DFT results

Task: estimate the MS2 result for a Ti dopant on a Ca site in BiPd$_6$Ca in P4/mmm (1/4 substitution).
Answer: density of states within about 0.4 eV of the Fermi level 0.526 states/eV per atom

Q: What does PET-OMAD-S (machine-learned potential) give for Cd$_3$SSe$_2$ in Cc?
A: The formation energy is -0.59 eV per atom.

Task: estimate the DFT-r2SCAN result for the (110) facet of CrMoV2 in #225 (8.4 Å thick film).
Answer: work function 4.72 eV

Task: estimate the MACE-MPA-0 (machine-learned potential) result for the (001) surface of Si3C in Cmcm (6.6 Å film).
Answer: surface energy 1.31 J/m²

Q: What does DFT-HSE06 give for the (010) surface of Sr2GeNAs in P21/m (3.9 Å film)?
A: The calculated band gap is 1.41 eV.

Q: What does SCAN+rVV10 give for ZnCa$_2$BaSe$_4$ in Cmcm (remark: doubtful: it includes the strain energy of another functional's geometry)?
A: The formation energy is -1.90 eV per atom.

Task: estimate the DFT-r2SCAN result for ZnAg$_2$Sc in P4mm.
Answer: density of states within about 0.4 eV of the Fermi level 0.572 states/eV per atom

Task: estimate the DFT-HSE06 result for the neutral O interstitial in Ni$_4$Pd$_4$Pt in I4/mmm (pure-element reservoirs, 27-atom supercell) (remark: doubtful: it includes the strain energy of another functional's geometry).
Answer: formation energy -1.51 eV